First-principles data

Q: What does transition-state theory on HSE06-D3(BJ)//r2SCAN+rVV10 with a ωB97M-V cluster correction give for the etch step (*Si)2(*SiH)Si• + CH2F2(g) → (*Si)2(*SiH)SiF + CH2F(g) (the dangling bond taking F from CH2F2) on H/Si(100)-(2×1) with H-Si-Si-H dimers (1.18 nm² surface cell) (remark: r2SCAN+rVV10 missed its lab check on barriers; semilocal DFT tends to lower or remove radicals' barriers)?
A: The log base 10 of the number of barrier crossings per second per open site from the gas at 25 °C and 1 Torr is -16.2, the log base 10 of the number of barrier crossings per second per open site from the gas at 250 °C and 1 Torr is -8.0, the log base 10 of the number of barrier crossings per second per open site from the gas at 600 °C and 1 Torr is -3.4, the log10 of the forward rate constant (s⁻¹) at 25 °C, starting from the adsorbed reactant is -8.4 and the log10 of the forward rate constant (s⁻¹) at 250 °C, starting from the adsorbed reactant is 0.6.

Q: What does transition-state theory on RPBE//r2SCAN+rVV10 give for the etch step HCl(g) → Cl (on 1 Pt) + H (on 1 O) (HCl splitting its H-Cl bond, starting over Pt and O) on Pt(111), with a quarter layer of O in fcc hollows (2×2) (1.07 nm² cell) (remark: not checked against measurements; its electronic state is in doubt)?
A: The log10 of the rate in s⁻¹ at which a free site reacts over the barrier with the gas at 1 Torr, 600 °C is 0.8.

Task: estimate the transition-state theory on HSE06-D3(BJ)//r2SCAN+rVV10 with a ωB97M-V cluster correction result for the reaction O-H* + AlMe3 → O-AlMe2* + CH4 (first ligand exchange) on α-cristobalite SiO2(101) bearing 2.4 OSiMe3 groups and 2.4 OH groups per nm² (1.63 nm² supercell) (remark: r2SCAN+rVV10 missed its lab check on barriers).
Answer: decadic logarithm of the rate of passage over the barrier (s⁻¹ per empty site) starting from gas at 1 Torr and 100 °C 3.1, decadic logarithm of the rate of passage over the barrier (s⁻¹ per empty site) starting from gas at 1 Torr and 200 °C 2.2, decadic logarithm of the rate of passage over the barrier (s⁻¹ per empty site) starting from gas at 1 Torr and 300 °C 1.6, decadic logarithm of the rate of passage over the barrier (s⁻¹ per empty site) starting from gas at 1 Torr and 400 °C 1.1, log_10 k(100 °C) for barrier crossing by the adsorbed reactant (k in s⁻¹) 4.1 and log_10 k(200 °C) for barrier crossing by the adsorbed reactant (k in s⁻¹) 5.6

Task: estimate the transition-state theory on r2SCAN+rVV10 result for the reaction GeH3SiH3(g) + H* → SiH3* + GeH4(g) (exchange with a surface group; the molecule's Si atom gives one of its own H atoms to the leaving group, and takes the surface's) at a surface Ge atom next to Si on H-terminated Si(001)-(2×1) (2.36 nm² supercell) (remark: not checked against measurements).
Answer: decadic logarithm of the rate of passage over the barrier (s⁻¹ per empty site) starting from gas at 1 Torr and 400 °C -9.8, decadic logarithm of the rate of passage over the barrier (s⁻¹ per empty site) starting from gas at 1 Torr and 600 °C -6.9, decadic logarithm of the rate of passage over the barrier (s⁻¹ per empty site) starting from gas at 1 Torr and 800 °C -5.0, decadic logarithm of the rate of passage over the barrier (s⁻¹ per empty site) starting from gas at 1 Torr and 1000 °C -3.7, log_10 k(400 °C) for barrier crossing by the adsorbed reactant (k in s⁻¹) -1.3 and log_10 k(600 °C) for barrier crossing by the adsorbed reactant (k in s⁻¹) 2.1

Q: What does transition-state theory on ωB97M-V//r2SCAN+rVV10 give for the reaction Ge-H* + GaMe3 → Ge-GaMe2* + CH4 (ligand exchange on a hydrogen-ended surface) on Ge(100)-(2×1)-H with singly H-terminated dimer atoms (1.28 nm² surface cell) (remark: not checked against measurements)?
A: The decadic logarithm of the rate per available site in 1/s, from the gas phase over the barrier, at 1 Torr and 100 °C is -9.5, the decadic logarithm of the rate per available site in 1/s, from the gas phase over the barrier, at 1 Torr and 200 °C is -7.5, the decadic logarithm of the rate per available site in 1/s, from the gas phase over the barrier, at 1 Torr and 300 °C is -6.1, the decadic logarithm of the rate per available site in 1/s, from the gas phase over the barrier, at 1 Torr and 400 °C is -5.1, the base-10 logarithm of the rate constant (s⁻¹) at 100 °C, with the adsorbed state as the initial state is -3.7 and the base-10 logarithm of the rate constant (s⁻¹) at 200 °C, with the adsorbed state as the initial state is -0.3.

Q: What does transition-state theory on ωB97M-V//r2SCAN+rVV10 give for the reaction H(g) + CH3* → CH4(g) (abstraction by a radical) at a surface Si atom on otherwise H-covered 4H-SiC(11-20) (a neighbouring C bears H, 1.07 nm² cell) (remark: r2SCAN+rVV10 missed its lab check on barriers)?
A: The decadic logarithm of the rate per available site in 1/s, from the gas phase over the barrier, at 1 Torr and 1100 °C is 1.1, the decadic logarithm of the rate per available site in 1/s, from the gas phase over the barrier, at 1 Torr and 1350 °C is 1.7 and the decadic logarithm of the rate per available site in 1/s, from the gas phase over the barrier, at 1 Torr and 1600 °C is 2.2.

Q: What does transition-state theory on r2SCAN+rVV10 give for the reaction O-InMe2* + H2O2 → O-InMe(OMe)* + H2O (oxidant's insertion; following O-H* + InMe3 → O-InMe2* + CH4; the grafted In is bonded to one O and one OH of the surface) on hydroxylated bixbyite In2O3(111) (3.4 bridging OH nm⁻²) (1.78 nm² surface cell) (remark: not checked against measurements; a higher saddle may lie on the way; a lower path may exist; other bonds change too; the barrier may be largely the molecule's release from another site)?
A: The decadic logarithm of the rate per available site in 1/s, from the gas phase over the barrier, at 1 Torr and 400 °C is 2.2, the base-10 logarithm of the rate constant (s⁻¹) at 100 °C, with the adsorbed state as the initial state is -4.0, the base-10 logarithm of the rate constant (s⁻¹) at 200 °C, with the adsorbed state as the initial state is -0.5, the base-10 logarithm of the rate constant (s⁻¹) at 300 °C, with the adsorbed state as the initial state is 1.8 and the base-10 logarithm of the rate constant (s⁻¹) at 400 °C, with the adsorbed state as the initial state is 3.4.

Q: What does transition-state theory on RPBE//r2SCAN+rVV10 give for the reaction Bi(CH3)3(g) → Bi(CH3)2* + CH3* (dissociative adsorption; Bi(CH3)2 goes to the P atom and CH3 to the Ga atom) at two bonded surface atoms (bare Ga and bare P) on clean GaP(110) (1.25 nm² cell) (remark: r2SCAN+rVV10 missed its lab check on barriers)?
A: The decadic logarithm of the rate of passage over the barrier (s⁻¹ per empty site) starting from gas at 1 Torr and 400 °C is -7.8, the decadic logarithm of the rate of passage over the barrier (s⁻¹ per empty site) starting from gas at 1 Torr and 550 °C is -6.2 and the decadic logarithm of the rate of passage over the barrier (s⁻¹ per empty site) starting from gas at 1 Torr and 700 °C is -5.0.